At the r2SCAN+rVV10 level, C6H8Li2O10S2 (space group P-1) shows a H–O nearest-neighbor distance of 0.97 Å, a H–C nearest-neighbor distance of 1.08 Å, a C–O nearest-neighbor distance of 1.34 Å, a nearest-neighbour spacing d(C–C) of 1.38 Å, an O–S nearest-neighbor distance of 1.46 Å and a Li–O nearest-neighbor distance of 1.89 Å.

According to r2SCAN, AgIn8Bi2 (space group C2/m) has an Ag–In nearest-neighbor distance of 2.83 Å, a nearest-neighbour spacing d(In–In) of 3.08 Å and an In–Bi nearest-neighbor distance of 3.14 Å.

According to r2SCAN, Ni₂Pt₅Ge (space group Pbam) has a Pt–Ge nearest-neighbor distance of 2.53 Å and a Ni–Pt nearest-neighbor distance of 2.61 Å.

At the r2SCAN+rVV10 level, CsLi₂AcBi₂ (space group P3̄m1) shows a Li–Bi nearest-neighbor distance of 2.85 Å, an Ac–Bi nearest-neighbor distance of 3.49 Å and a Cs–Li nearest-neighbor distance of 3.94 Å.

At the r2SCAN level, Co₃Si (space group I4/mcm) shows a Co–Si nearest-neighbor distance of 2.35 Å.

At the r2SCAN level, Ca₆Mg₅Al (space group Immm) shows a Ca–Al nearest-neighbor distance of 3.30 Å and a Ca–Mg nearest-neighbor distance of 3.36 Å.

According to r2SCAN, Li₆Zr₂O₇ (space group C2/c) has a Li–O nearest-neighbor distance of 1.94 Å and a Zr–O nearest-neighbor distance of 2.04 Å.

At the r2SCAN level, Gd₂Co₂Hg (space group Cmmm) shows a nearest-neighbour spacing d(Co–Co) of 2.22 Å, a Co–Hg nearest-neighbor distance of 2.89 Å and a Gd–Co nearest-neighbor distance of 2.93 Å.